Formula, Symmetry, Case, Theory, Frequency of the lowest Γ-point optical mode (negative values denote imaginary frequencies) [cm^-1]
orthorhombic Ni₅Ag, #65, at the lattice parameters of Ni₅In, PET-OMat-S (machine-learned potential), 121.0